DFT results

Formula & Symmetry & Functional & Remark & Electron effective mass m* [mₑ] \\
\hline
ordered PbS0.2Se0.4Te0.4 & I4mm & r²SCAN+SOC & - & 0.14 \\
tin zinc oxide Sn2ZnO3 & P21/m & HSE06 & - & 0.42 \\
In1 S1 Sc1 Se1 & R3m & r2SCAN & - & 0.48 \\
B1 Ba2 Br1 O3 & P321 & PBEsol & - & 0.50 \\
Mg1 O6 Si1 Y2 & I4/m & WC & - & 0.64 \\
cesium lithium arsenide CsLi2As & R-3m & LDA & - & 0.19 \\
Pb3 S1 Se2 & P-3m1 & r2SCAN & doubtful & 0.15 \\
ordered AgI0.75Cl0.25 & Pm-3m & GFN1-xTB (tight binding) & - & 0.49 \\